In2Te3 (Imm2) / HSE06 / calculated VBM–CBM gap 0.93 eV [observed: In2Te3 (α, F-43m): band gap = 1.1 eV (298 K)]
sinhalite (MgAlBO4) / HSE06 / calculated VBM–CBM gap 8.34 eV
chalcopyrite CdSnP2 (I-42d, tetragonal) / HSE06 / calculated VBM–CBM gap 1.17 eV [observed: band gap = 1.17 eV (chalcopyrite)]
Na3Ca3AlAs4 (sodium calcium aluminum arsenide) (P6_3mc, hexagonal) / HSE06 / calculated VBM–CBM gap 1.59 eV
BaAl4O7 (barium aluminum oxide) (C2/c, monoclinic) / HSE06 / calculated VBM–CBM gap 5.41 eV
layered perovskite Sr2Nb2O7 (Cmc2_1, orthorhombic) / HSE06 / calculated VBM–CBM gap 4.19 eV [observed: band gap = 4.0 eV (layered perovskite)]
CsInH4 (cesium indium hydride) (I4_1/amd, tetragonal) / HSE06 / calculated VBM–CBM gap 4.97 eV
Gd3CuO6 (R-3) / r2SCAN+U+rVV10 / calculated VBM–CBM gap 1.14 eV
Rb2TcCl6 (rubidium technetium chloride) (Fm-3m, cubic) / r2SCAN+rVV10 / calculated VBM–CBM gap 1.93 eV
Mg6SiO8 (Fm-3m, cubic) / HSE06 / calculated VBM–CBM gap 6.84 eV
Li2CaGeSe4 (I-42m, tetragonal) / HSE06 / calculated VBM–CBM gap 2.11 eV
Ag2SiS3 (P2_1/c, monoclinic) / TASK / calculated VBM–CBM gap 2.77 eV
InAl2P3 (indium aluminum phosphide) (Cc, monoclinic) / r2SCAN / calculated VBM–CBM gap 1.96 eV
NaAlP (sodium aluminum phosphide) (P-3m1, trigonal) / r2SCAN / calculated VBM–CBM gap 0.00 eV
BaBS3 (P2_1/c, monoclinic) / HSE06 / calculated VBM–CBM gap 3.69 eV
NaGaSe2 (sodium gallium selenide) (I4/mcm, tetragonal) / HSE06 with spin-orbit coupling / calculated VBM–CBM gap 2.57 eV